Calculated properties

Within DFT (r2SCAN), VZn5 [Cmmm] is found to have a magnetic moment per atom of 0.00 μ_B/atom.
Within DFT (r2SCAN), Ba8Ag2Zn [C2/m, monoclinic] is found to have a magnetic moment per atom of 0.06 μ_B/atom.
YMnAu4 [P4/mmm, tetragonal] was studied in DFT (r2SCAN), where its magnetic moment per atom equals 0.00 μ_B/atom.
Within r²SCAN+rVV10, FrUZrTe5 [Pmma, orthorhombic] is found to have a magnetic moment per atom of 0.28 μ_B/atom.
Within DFT (r2SCAN), NaCoIO6 [P312] is found to have a magnetic moment per atom of 0.11 μ_B/atom.
Within DFT (r2SCAN), TiNi4Pt3 [I4/mmm] is found to have a magnetic moment per atom of 0.10 μ_B/atom.
Within r²SCAN+U, ZnMn11O16 [C222, orthorhombic] is found to have a magnetic moment per atom of 0.18 μ_B/atom.
Y2S [P4/nmm] was studied in r²SCAN+rVV10, where its magnetic moment per atom equals 0.00 μ_B/atom.
MnAl2I8 [C2/m, monoclinic] was studied in r²SCAN+U+rVV10, where its magnetic moment per atom equals 0.00 μ_B/atom.
Within DFT (r2SCAN), Ti4MoCo [Cmmm] is found to have a magnetic moment per atom of 0.53 μ_B/atom.
Within DFT (r2SCAN), Na2Ni2ZrS4 [P-1, triclinic] is found to have a magnetic moment per atom of 0.00 μ_B/atom.
Within r²SCAN+U, NaCeMnWO6 [R3m, rhombohedral] is found to have a magnetic moment per atom of 0.00 μ_B/atom.
Rb3ScPu2Te6 [C2/m] was studied in r²SCAN+rVV10, where its magnetic moment per atom equals 0.00 μ_B/atom.
Within r²SCAN+rVV10, ordered Cs1.5Na0.5NpTe3 [C2/m, monoclinic] is found to have a magnetic moment per atom of 0.00 μ_B/atom.
Mn4AuAlC2 [P-6m2] was studied in DFT (r2SCAN), where its magnetic moment per atom equals 0.00 μ_B/atom.
Sc3CSe [P21/m, monoclinic] was studied in DFT (r2SCAN), where its magnetic moment per atom equals 0.00 μ_B/atom.
K4TlPu3Se8 [R-3m, rhombohedral] was studied in r²SCAN+rVV10, where its magnetic moment per atom equals 0.90 μ_B/atom.
Within r²SCAN+U, MnPO4 [C2/c, monoclinic] is found to have a magnetic moment per atom of 0.00 μ_B/atom.
Mg3CrN3 [P63/mmc, hexagonal] was studied in DFT (r2SCAN), where its magnetic moment per atom equals 0.00 μ_B/atom.
Within r²SCAN+U+rVV10, ZnInVCl6 [C2, monoclinic] is found to have a magnetic moment per atom of 0.22 μ_B/atom.
Within DFT (r2SCAN), TiCoRuZn [F-43m, cubic] is found to have a magnetic moment per atom of 0.00 μ_B/atom.
Sc9MgHf2 [P4/mmm, tetragonal] was studied in DFT (r2SCAN), where its magnetic moment per atom equals 0.00 μ_B/atom.
Within DFT (r2SCAN), VCuSn2 [P4/nmm, tetragonal] is found to have a magnetic moment per atom of 0.00 μ_B/atom.
CeIn3 [Pm-3m, cubic] was studied in DFT (r2SCAN), where its magnetic moment per atom equals 0.00 μ_B/atom.
Within DFT (r2SCAN), VSn4 [Im-3m] is found to have a magnetic moment per atom of 0.00 μ_B/atom.
Within DFT (r2SCAN), Ti4AgBi [Cmmm, orthorhombic] is found to have a magnetic moment per atom of 0.00 μ_B/atom.
Sc2Rh [I4/mcm, tetragonal] was studied in DFT (r2SCAN), where its magnetic moment per atom equals 0.10 μ_B/atom.
Heusler Pd2MnSb [Fm-3m, cubic] was studied in DFT (r2SCAN), where its magnetic moment per atom equals 1.11 μ_B/atom. Measurements on it find a saturation moment per atom of 1.1 μB (L2_1 Heusler).
Within DFT (r2SCAN), VAlB4 [Immm, orthorhombic] is found to have a magnetic moment per atom of 0.00 μ_B/atom.
IrPd2Pt9 [P4/mmm, tetragonal] was studied in DFT (r2SCAN), where its magnetic moment per atom equals 0.00 μ_B/atom.
Within DFT (r2SCAN), Ti6TaCo5 [Immm, orthorhombic] is found to have a magnetic moment per atom of 0.23 μ_B/atom.
KAg4F7 [Cm, monoclinic] was studied in DFT (r2SCAN), where its magnetic moment per atom equals 0.00 μ_B/atom.